Simulation summary

With r2SCAN+U, we obtain for tetragonal GeW2O6 (space group P4_2/mnm, no. 136) (temperature: 300) (remark: without scattering by spins) a lattice thermal conductivity in its best direction at 300 K by the Boltzmann equation in r2SCAN+U of 15.55 W/(m K), a mean lattice thermal conductivity with one isotope of each element at 300 K by the Boltzmann equation in r2SCAN+U of 14.39 W/(m K), a lattice thermal conductivity along a at 300 K by the Boltzmann equation in r2SCAN+U of 15.55 W/(m K), a lattice thermal conductivity along b at 300 K by the Boltzmann equation in r2SCAN+U of 15.55 W/(m K) and a lattice thermal conductivity along c at 300 K by the Boltzmann equation in r2SCAN+U of 11.48 W/(m K).
Calculations on trigonal CuBe2CoO4 (space group P-3m1, no. 164) (temperature: 300) with r2SCAN+U yield a lattice thermal conductivity in its best direction at 300 K by the Boltzmann equation in r2SCAN+U of 154.07 W/(m K), a mean lattice thermal conductivity with one isotope of each element at 300 K by the Boltzmann equation in r2SCAN+U of 126.77 W/(m K), a share of the heat-carrying phonons' scattering that is by four-phonon collisions at 300 K by the Boltzmann equation in r2SCAN+U of 5.7 %, a free path beyond which half of the heat is carried at 300 K by the Boltzmann equation in r2SCAN+U of 84.3 nm, a lattice thermal conductivity along a at 300 K by the Boltzmann equation in r2SCAN+U of 154.07 W/(m K) and a lattice thermal conductivity along b at 300 K by the Boltzmann equation in r2SCAN+U of 154.07 W/(m K).
With r2SCAN+U, we obtain for cubic Cu3MoO6 (space group Pa-3, no. 205) (temperature: 300) (remark: without scattering by spins) a lattice thermal conductivity in its best direction at 300 K by the Boltzmann equation in r2SCAN+U of 1.56 W/(m K), a mean lattice thermal conductivity with one isotope of each element at 300 K by the Boltzmann equation in r2SCAN+U of 1.56 W/(m K), a lattice thermal conductivity along a at 300 K by the Boltzmann equation in r2SCAN+U of 1.56 W/(m K), a lattice thermal conductivity along b at 300 K by the Boltzmann equation in r2SCAN+U of 1.56 W/(m K) and a lattice thermal conductivity along c at 300 K by the Boltzmann equation in r2SCAN+U of 1.56 W/(m K).
With r2SCAN+U, we obtain for orthorhombic BiMnSnO5 (space group Pbam, no. 55) (temperature: 300) (remark: without scattering by spins) a lattice thermal conductivity in its best direction at 300 K by the Boltzmann equation in r2SCAN+U of 3.09 W/(m K), a mean lattice thermal conductivity with one isotope of each element at 300 K by the Boltzmann equation in r2SCAN+U of 2.75 W/(m K), a lattice thermal conductivity along a at 300 K by the Boltzmann equation in r2SCAN+U of 2.21 W/(m K), a lattice thermal conductivity along b at 300 K by the Boltzmann equation in r2SCAN+U of 3.09 W/(m K) and a lattice thermal conductivity along c at 300 K by the Boltzmann equation in r2SCAN+U of 2.85 W/(m K).
With r2SCAN+U, we obtain for CaV2O5 (space group Pmmn) (temperature: 300) (remark: without scattering by spins) a lattice thermal conductivity in its best direction at 300 K by the Boltzmann equation in r2SCAN+U of 8.22 W/(m K), a mean lattice thermal conductivity with one isotope of each element at 300 K by the Boltzmann equation in r2SCAN+U of 6.38 W/(m K), a lattice thermal conductivity along a at 300 K by the Boltzmann equation in r2SCAN+U of 6.55 W/(m K), a lattice thermal conductivity along b at 300 K by the Boltzmann equation in r2SCAN+U of 8.22 W/(m K) and a lattice thermal conductivity along c at 300 K by the Boltzmann equation in r2SCAN+U of 4.26 W/(m K).
With r2SCAN+U, we obtain for HfMoO4 (space group C2/m) (temperature: 300) (remark: without scattering by spins) a lattice thermal conductivity in its best direction at 300 K by the Boltzmann equation in r2SCAN+U of 35.45 W/(m K), a mean lattice thermal conductivity with one isotope of each element at 300 K by the Boltzmann equation in r2SCAN+U of 24.74 W/(m K), a lattice thermal conductivity along a at 300 K by the Boltzmann equation in r2SCAN+U of 17.53 W/(m K), a lattice thermal conductivity along b at 300 K by the Boltzmann equation in r2SCAN+U of 20.21 W/(m K) and a lattice thermal conductivity along c at 300 K by the Boltzmann equation in r2SCAN+U of 35.01 W/(m K).
Calculations on rhombohedral Ca3WO6 (space group R-3, no. 148) (temperature: 300) with r2SCAN+U yield a lattice thermal conductivity in its best direction at 300 K by the Boltzmann equation in r2SCAN+U of 6.79 W/(m K), a mean lattice thermal conductivity with one isotope of each element at 300 K by the Boltzmann equation in r2SCAN+U of 6.64 W/(m K), a share of the heat-carrying phonons' scattering that is by four-phonon collisions at 300 K by the Boltzmann equation in r2SCAN+U of 3.0 %, a free path beyond which half of the heat is carried at 300 K by the Boltzmann equation in r2SCAN+U of 56.1 nm, a lattice thermal conductivity along a at 300 K by the Boltzmann equation in r2SCAN+U of 6.79 W/(m K) and a lattice thermal conductivity along b at 300 K by the Boltzmann equation in r2SCAN+U of 6.79 W/(m K).
When LuVO4 (I41/amd) is measured, the thermal conductivity is 8 W/(m K) (single crystal, along c, undoped, approximate literature average). Calculations on zircon-type LuVO4 (space group I41/amd) (temperature: 300) with r2SCAN+U yield a lattice thermal conductivity in its best direction at 300 K by the Boltzmann equation in r2SCAN+U of 7.53 W/(m K), a mean lattice thermal conductivity with one isotope of each element at 300 K by the Boltzmann equation in r2SCAN+U of 6.82 W/(m K), a share of the heat-carrying phonons' scattering that is by four-phonon collisions at 300 K by the Boltzmann equation in r2SCAN+U of 7.0 %, a free path beyond which half of the heat is carried at 300 K by the Boltzmann equation in r2SCAN+U of 27.5 nm, a lattice thermal conductivity along a at 300 K by the Boltzmann equation in r2SCAN+U of 6.45 W/(m K) and a lattice thermal conductivity along b at 300 K by the Boltzmann equation in r2SCAN+U of 6.45 W/(m K).